With GGA-PBE, we obtain for body-centered cubic gold a mean Fermi speed of 13.82 10⁵ m/s, a C11 of 133.4 GPa, a C12 of 142.6 GPa and a C44 of 54.98 GPa.